Calculated properties

Within r²SCAN+U, FeAs2O6 (P-31m, No. 162) is found to have a calculated bandgap of 1.9 eV. sodium tetrathioantimonate (I-42m, No. 121) was studied in HSE, where its calculated bandgap equals 3.3 eV.